DFT results

When the beryllium–germanium neutral-atom pair in isolation (lowest electronic state found) is calculated with scalar-relativistic r2SCAN, the highest occupied molecular orbital (HOMO) energy at r = 1.4 Å is -4.76 eV, the highest occupied molecular orbital (HOMO) energy at r = 1.5 Å is -5.19 eV, the highest occupied molecular orbital (HOMO) energy at r = 1.6 Å is -5.34 eV, the highest occupied molecular orbital (HOMO) energy at r = 1.8 Å is -5.45 eV and the highest occupied molecular orbital (HOMO) energy at r = 2 Å is -5.18 eV.

When the neon–hafnium neutral-atom pair in isolation (lowest electronic state found) is calculated with scalar-relativistic r2SCAN, the highest occupied molecular orbital (HOMO) energy at r = 2 Å is -3.24 eV, the highest occupied molecular orbital (HOMO) energy at r = 2.2 Å is -3.33 eV, the highest occupied molecular orbital (HOMO) energy at r = 2.4 Å is -3.52 eV, the highest occupied molecular orbital (HOMO) energy at r = 2.6 Å is -3.58 eV, the highest occupied molecular orbital (HOMO) energy at r = 2.8 Å is -3.61 eV and the highest occupied molecular orbital (HOMO) energy at r = 3 Å is -3.68 eV.

When the selenium–indium neutral-atom pair in isolation (lowest electronic state found) is calculated with scalar-relativistic r2SCAN, the highest occupied molecular orbital (HOMO) energy at r = 0.8 Å is -2.19 eV, the highest occupied molecular orbital (HOMO) energy at r = 0.9 Å is -2.43 eV, the highest occupied molecular orbital (HOMO) energy at r = 1 Å is -2.83 eV, the highest occupied molecular orbital (HOMO) energy at r = 1.1 Å is -3.27 eV, the highest occupied molecular orbital (HOMO) energy at r = 1.2 Å is -3.68 eV and the highest occupied molecular orbital (HOMO) energy at r = 1.3 Å is -4.07 eV.

We ran scalar-relativistic r2SCAN on the aluminum–iridium neutral-atom pair in isolation (lowest electronic state found) and found that its highest occupied molecular orbital (HOMO) energy at r = 0.6 Å is -5.08 eV, its highest occupied molecular orbital (HOMO) energy at r = 0.7 Å is -5.21 eV, its highest occupied molecular orbital (HOMO) energy at r = 0.8 Å is -4.73 eV, its highest occupied molecular orbital (HOMO) energy at r = 0.9 Å is -4.11 eV, its highest occupied molecular orbital (HOMO) energy at r = 1 Å is -3.95 eV and its highest occupied molecular orbital (HOMO) energy at r = 1.1 Å is -3.65 eV.

When the nickel–cesium neutral-atom pair in isolation (lowest electronic state found) is calculated with scalar-relativistic r2SCAN, the highest occupied molecular orbital (HOMO) energy at r = 0.3 Å is -3.75 eV, the highest occupied molecular orbital (HOMO) energy at r = 0.35 Å is -4.42 eV, the highest occupied molecular orbital (HOMO) energy at r = 0.4 Å is -2.97 eV, the highest occupied molecular orbital (HOMO) energy at r = 0.45 Å is -1.54 eV, the highest occupied molecular orbital (HOMO) energy at r = 0.5 Å is -3.07 eV and the highest occupied molecular orbital (HOMO) energy at r = 0.6 Å is -2.98 eV.

When the silver–gold neutral-atom pair in isolation (lowest electronic state found) is calculated with scalar-relativistic r2SCAN, the highest occupied molecular orbital (HOMO) energy at r = 1.5 Å is -4.53 eV, the highest occupied molecular orbital (HOMO) energy at r = 1.6 Å is -4.64 eV, the highest occupied molecular orbital (HOMO) energy at r = 1.8 Å is -5.10 eV, the highest occupied molecular orbital (HOMO) energy at r = 2 Å is -5.62 eV, the highest occupied molecular orbital (HOMO) energy at r = 2.2 Å is -5.97 eV and the highest occupied molecular orbital (HOMO) energy at r = 2.4 Å is -5.90 eV.

We ran scalar-relativistic r2SCAN on the sulfur–indium neutral-atom pair in isolation (lowest electronic state found) (remark: the basis may hold a barely bound electron too tightly) and found that its highest occupied molecular orbital (HOMO) energy at r = 0.45 Å is -0.45 eV.

When an isolated neutral Bi atom (lowest spin-unrestricted state found) is calculated with scalar-relativistic r2SCAN, the highest occupied orbital energy is -5.56 eV.

When an isolated pair of neutral Ne and Sb atoms (lowest electronic state found) is calculated with scalar-relativistic r2SCAN, the highest occupied molecular orbital (HOMO) energy at r = 1.1 Å is -3.94 eV, the highest occupied molecular orbital (HOMO) energy at r = 1.2 Å is -3.85 eV, the highest occupied molecular orbital (HOMO) energy at r = 1.3 Å is -3.82 eV, the highest occupied molecular orbital (HOMO) energy at r = 1.4 Å is -3.83 eV, the highest occupied molecular orbital (HOMO) energy at r = 1.5 Å is -3.87 eV and the highest occupied molecular orbital (HOMO) energy at r = 1.6 Å is -3.91 eV.

We ran scalar-relativistic r2SCAN on the niobium–ruthenium neutral-atom pair in isolation (lowest electronic state found) and found that its highest occupied molecular orbital (HOMO) energy at r = 1.3 Å is -3.30 eV, its highest occupied molecular orbital (HOMO) energy at r = 1.4 Å is -3.18 eV, its highest occupied molecular orbital (HOMO) energy at r = 1.5 Å is -3.07 eV, its highest occupied molecular orbital (HOMO) energy at r = 1.6 Å is -2.86 eV, its highest occupied molecular orbital (HOMO) energy at r = 1.8 Å is -3.24 eV and its highest occupied molecular orbital (HOMO) energy at r = 2 Å is -3.47 eV.

We ran scalar-relativistic r2SCAN on the lithium–copper neutral-atom pair in isolation (lowest electronic state found) and found that its highest occupied molecular orbital (HOMO) energy at r = 0.3 Å is -3.94 eV, its highest occupied molecular orbital (HOMO) energy at r = 0.35 Å is -3.89 eV, its highest occupied molecular orbital (HOMO) energy at r = 0.4 Å is -3.83 eV, its highest occupied molecular orbital (HOMO) energy at r = 0.45 Å is -3.77 eV, its highest occupied molecular orbital (HOMO) energy at r = 0.5 Å is -3.68 eV and its highest occupied molecular orbital (HOMO) energy at r = 0.6 Å is -3.65 eV.

We ran scalar-relativistic r2SCAN on the germanium–cadmium neutral-atom pair in isolation (lowest electronic state found) and found that its highest occupied molecular orbital (HOMO) energy at r = 0.8 Å is -7.01 eV, its highest occupied molecular orbital (HOMO) energy at r = 0.9 Å is -6.21 eV, its highest occupied molecular orbital (HOMO) energy at r = 1 Å is -5.31 eV, its highest occupied molecular orbital (HOMO) energy at r = 1.1 Å is -5.27 eV, its highest occupied molecular orbital (HOMO) energy at r = 1.2 Å is -5.47 eV and its highest occupied molecular orbital (HOMO) energy at r = 1.3 Å is -5.62 eV.

When the chromium–mercury neutral-atom pair in isolation (lowest electronic state found) is calculated with scalar-relativistic r2SCAN, the highest occupied molecular orbital (HOMO) energy at r = 0.3 Å is -5.96 eV, the highest occupied molecular orbital (HOMO) energy at r = 0.35 Å is -5.75 eV, the highest occupied molecular orbital (HOMO) energy at r = 0.4 Å is -4.05 eV, the highest occupied molecular orbital (HOMO) energy at r = 0.45 Å is -4.20 eV, the highest occupied molecular orbital (HOMO) energy at r = 0.5 Å is -4.13 eV and the highest occupied molecular orbital (HOMO) energy at r = 0.6 Å is -4.90 eV.

We ran scalar-relativistic r2SCAN on the vanadium–barium neutral-atom pair in isolation (lowest electronic state found) and found that its highest occupied molecular orbital (HOMO) energy at r = 2.2 Å is -2.99 eV and its highest occupied molecular orbital (HOMO) energy at r = 2.4 Å is -2.94 eV.

When the phosphorus–hafnium neutral-atom pair in isolation (lowest electronic state found) is calculated with scalar-relativistic r2SCAN, the highest occupied molecular orbital (HOMO) energy at r = 0.25 Å is -4.07 eV, the highest occupied molecular orbital (HOMO) energy at r = 0.3 Å is -4.49 eV, the highest occupied molecular orbital (HOMO) energy at r = 0.35 Å is -5.02 eV, the highest occupied molecular orbital (HOMO) energy at r = 0.4 Å is -4.56 eV, the highest occupied molecular orbital (HOMO) energy at r = 0.45 Å is -4.46 eV and the highest occupied molecular orbital (HOMO) energy at r = 0.5 Å is -4.35 eV.

We ran scalar-relativistic r2SCAN on the hydrogen–niobium neutral-atom pair in isolation (lowest electronic state found) and found that its highest occupied molecular orbital (HOMO) energy at r = 0.25 Å is -4.51 eV, its highest occupied molecular orbital (HOMO) energy at r = 0.3 Å is -4.41 eV, its highest occupied molecular orbital (HOMO) energy at r = 0.35 Å is -4.27 eV, its highest occupied molecular orbital (HOMO) energy at r = 0.4 Å is -4.54 eV, its highest occupied molecular orbital (HOMO) energy at r = 0.45 Å is -4.31 eV and its highest occupied molecular orbital (HOMO) energy at r = 0.5 Å is -4.13 eV.

We ran scalar-relativistic r2SCAN on the fluorine–scandium neutral-atom pair in isolation (lowest electronic state found) and found that its highest occupied molecular orbital (HOMO) energy at r = 0.4 Å is -3.56 eV, its highest occupied molecular orbital (HOMO) energy at r = 0.45 Å is -3.55 eV, its highest occupied molecular orbital (HOMO) energy at r = 0.5 Å is -3.37 eV, its highest occupied molecular orbital (HOMO) energy at r = 0.6 Å is -3.13 eV, its highest occupied molecular orbital (HOMO) energy at r = 0.7 Å is -2.94 eV and its highest occupied molecular orbital (HOMO) energy at r = 0.8 Å is -2.82 eV.

When the zinc–ruthenium neutral-atom pair in isolation (lowest electronic state found) is calculated with scalar-relativistic r2SCAN, the highest occupied molecular orbital (HOMO) energy at r = 0.7 Å is -4.71 eV, the highest occupied molecular orbital (HOMO) energy at r = 0.8 Å is -4.75 eV, the highest occupied molecular orbital (HOMO) energy at r = 0.9 Å is -4.80 eV, the highest occupied molecular orbital (HOMO) energy at r = 1 Å is -4.86 eV, the highest occupied molecular orbital (HOMO) energy at r = 1.1 Å is -4.95 eV and the highest occupied molecular orbital (HOMO) energy at r = 1.2 Å is -5.04 eV.

When the lithium–rhodium neutral-atom pair in isolation (lowest electronic state found) is calculated with scalar-relativistic r2SCAN, the highest occupied molecular orbital (HOMO) energy at r = 0.8 Å is -5.61 eV, the highest occupied molecular orbital (HOMO) energy at r = 0.9 Å is -5.21 eV, the highest occupied molecular orbital (HOMO) energy at r = 1 Å is -4.78 eV, the highest occupied molecular orbital (HOMO) energy at r = 1.1 Å is -4.36 eV, the highest occupied molecular orbital (HOMO) energy at r = 1.2 Å is -4.00 eV and the highest occupied molecular orbital (HOMO) energy at r = 1.3 Å is -3.67 eV.

We ran scalar-relativistic r2SCAN on an isolated pair of neutral Se and Lu atoms (lowest electronic state found) and found that its highest occupied molecular orbital (HOMO) energy at r = 0.35 Å is -5.69 eV, its highest occupied molecular orbital (HOMO) energy at r = 0.4 Å is -4.60 eV, its highest occupied molecular orbital (HOMO) energy at r = 0.45 Å is -4.18 eV, its highest occupied molecular orbital (HOMO) energy at r = 0.5 Å is -4.20 eV, its highest occupied molecular orbital (HOMO) energy at r = 0.6 Å is -5.32 eV and its highest occupied molecular orbital (HOMO) energy at r = 0.7 Å is -4.37 eV.

When an isolated pair of neutral Ni and Sb atoms (lowest electronic state found) is calculated with scalar-relativistic r2SCAN, the highest occupied molecular orbital (HOMO) energy at r = 1.3 Å is -5.30 eV, the highest occupied molecular orbital (HOMO) energy at r = 1.4 Å is -5.00 eV, the highest occupied molecular orbital (HOMO) energy at r = 1.5 Å is -4.79 eV, the highest occupied molecular orbital (HOMO) energy at r = 1.6 Å is -4.68 eV, the highest occupied molecular orbital (HOMO) energy at r = 1.8 Å is -4.60 eV and the highest occupied molecular orbital (HOMO) energy at r = 2 Å is -4.60 eV.

When an isolated pair of neutral He and Ba atoms (lowest electronic state found) is calculated with scalar-relativistic r2SCAN, the highest occupied molecular orbital (HOMO) energy at r = 2.4 Å is -3.00 eV, the highest occupied molecular orbital (HOMO) energy at r = 2.6 Å is -3.03 eV, the highest occupied molecular orbital (HOMO) energy at r = 2.8 Å is -3.06 eV, the highest occupied molecular orbital (HOMO) energy at r = 3 Å is -3.09 eV, the highest occupied molecular orbital (HOMO) energy at r = 3.25 Å is -3.11 eV and the highest occupied molecular orbital (HOMO) energy at r = 3.5 Å is -3.12 eV.

We ran scalar-relativistic r2SCAN on the arsenic–yttrium neutral-atom pair in isolation (lowest electronic state found) and found that its highest occupied molecular orbital (HOMO) energy at r = 2.2 Å is -4.24 eV.

When the titanium–lead neutral-atom pair in isolation (lowest electronic state found) is calculated with scalar-relativistic r2SCAN, the highest occupied molecular orbital (HOMO) energy at r = 0.7 Å is -3.49 eV, the highest occupied molecular orbital (HOMO) energy at r = 0.8 Å is -3.57 eV, the highest occupied molecular orbital (HOMO) energy at r = 0.9 Å is -3.77 eV, the highest occupied molecular orbital (HOMO) energy at r = 1 Å is -3.49 eV, the highest occupied molecular orbital (HOMO) energy at r = 1.1 Å is -4.35 eV and the highest occupied molecular orbital (HOMO) energy at r = 1.2 Å is -4.11 eV.

We ran scalar-relativistic r2SCAN on an isolated pair of neutral K and Ba atoms (lowest electronic state found) and found that its highest occupied molecular orbital (HOMO) energy at r = 1.2 Å is -2.99 eV, its highest occupied molecular orbital (HOMO) energy at r = 1.3 Å is -2.74 eV, its highest occupied molecular orbital (HOMO) energy at r = 1.4 Å is -2.55 eV, its highest occupied molecular orbital (HOMO) energy at r = 1.5 Å is -2.51 eV, its highest occupied molecular orbital (HOMO) energy at r = 1.6 Å is -2.21 eV and its highest occupied molecular orbital (HOMO) energy at r = 1.8 Å is -1.99 eV.

We ran scalar-relativistic r2SCAN on the rhodium–mercury neutral-atom pair in isolation (lowest electronic state found) and found that its highest occupied molecular orbital (HOMO) energy at r = 0.9 Å is -5.91 eV, its highest occupied molecular orbital (HOMO) energy at r = 1 Å is -5.66 eV, its highest occupied molecular orbital (HOMO) energy at r = 1.1 Å is -4.83 eV, its highest occupied molecular orbital (HOMO) energy at r = 1.2 Å is -5.26 eV, its highest occupied molecular orbital (HOMO) energy at r = 1.3 Å is -4.68 eV and its highest occupied molecular orbital (HOMO) energy at r = 1.4 Å is -4.48 eV.

When the sulfur–gallium neutral-atom pair in isolation (lowest electronic state found) is calculated with scalar-relativistic r2SCAN, the highest occupied molecular orbital (HOMO) energy at r = 0.2 Å is -4.61 eV, the highest occupied molecular orbital (HOMO) energy at r = 0.25 Å is -3.93 eV, the highest occupied molecular orbital (HOMO) energy at r = 0.3 Å is -2.87 eV, the highest occupied molecular orbital (HOMO) energy at r = 0.35 Å is -3.08 eV, the highest occupied molecular orbital (HOMO) energy at r = 0.4 Å is -3.63 eV and the highest occupied molecular orbital (HOMO) energy at r = 0.45 Å is -3.20 eV.

We ran scalar-relativistic r2SCAN on the nitrogen–germanium neutral-atom pair in isolation (lowest electronic state found) and found that its highest occupied molecular orbital (HOMO) energy at r = 0.4 Å is -2.40 eV, its highest occupied molecular orbital (HOMO) energy at r = 0.45 Å is -2.33 eV, its highest occupied molecular orbital (HOMO) energy at r = 0.5 Å is -2.23 eV, its highest occupied molecular orbital (HOMO) energy at r = 0.6 Å is -2.10 eV, its highest occupied molecular orbital (HOMO) energy at r = 0.7 Å is -1.70 eV and its highest occupied molecular orbital (HOMO) energy at r = 0.8 Å is -2.24 eV.

When the tellurium–tungsten neutral-atom pair in isolation (lowest electronic state found) is calculated with scalar-relativistic r2SCAN, the highest occupied molecular orbital (HOMO) energy at r = 0.4 Å is -5.43 eV, the highest occupied molecular orbital (HOMO) energy at r = 0.45 Å is -4.95 eV, the highest occupied molecular orbital (HOMO) energy at r = 0.5 Å is -5.53 eV, the highest occupied molecular orbital (HOMO) energy at r = 0.6 Å is -5.12 eV, the highest occupied molecular orbital (HOMO) energy at r = 0.7 Å is -4.74 eV and the highest occupied molecular orbital (HOMO) energy at r = 0.8 Å is -4.64 eV.

We ran scalar-relativistic r2SCAN on the chromium–gallium neutral-atom pair in isolation (lowest electronic state found) and found that its highest occupied molecular orbital (HOMO) energy at r = 1.2 Å is -4.11 eV, its highest occupied molecular orbital (HOMO) energy at r = 1.3 Å is -4.07 eV, its highest occupied molecular orbital (HOMO) energy at r = 1.4 Å is -3.81 eV, its highest occupied molecular orbital (HOMO) energy at r = 1.5 Å is -3.65 eV, its highest occupied molecular orbital (HOMO) energy at r = 1.6 Å is -4.25 eV and its highest occupied molecular orbital (HOMO) energy at r = 1.8 Å is -3.85 eV.

We ran scalar-relativistic r2SCAN on the zirconium–lead neutral-atom pair in isolation (lowest electronic state found) and found that its highest occupied molecular orbital (HOMO) energy at r = 0.35 Å is -2.97 eV, its highest occupied molecular orbital (HOMO) energy at r = 0.4 Å is -3.22 eV, its highest occupied molecular orbital (HOMO) energy at r = 0.45 Å is -3.18 eV, its highest occupied molecular orbital (HOMO) energy at r = 0.5 Å is -3.72 eV, its highest occupied molecular orbital (HOMO) energy at r = 0.6 Å is -3.98 eV and its highest occupied molecular orbital (HOMO) energy at r = 0.7 Å is -4.49 eV.

We ran scalar-relativistic r2SCAN on the ruthenium–osmium neutral-atom pair in isolation (lowest electronic state found) and found that its highest occupied molecular orbital (HOMO) energy at r = 0.9 Å is -4.39 eV, its highest occupied molecular orbital (HOMO) energy at r = 1 Å is -4.43 eV, its highest occupied molecular orbital (HOMO) energy at r = 1.1 Å is -4.39 eV, its highest occupied molecular orbital (HOMO) energy at r = 1.2 Å is -3.52 eV, its highest occupied molecular orbital (HOMO) energy at r = 1.3 Å is -3.83 eV and its highest occupied molecular orbital (HOMO) energy at r = 1.4 Å is -3.88 eV.